Simulation summary

Calculations on the gas-phase protolysis Ti(CH3)2Cp2 + HI → Ti(CH3)2CpI + CpH with PBE0-D3(BJ)//ωB97X-D3(BJ) (remark: the same calculation in ωB97M-V missed its lab check on activation energies) yield a 298 K enthalpy of the transition structure for elementary step 2 of 2 on the singlet PES relative to infinitely separated reactants of 104.9 kJ mol⁻¹.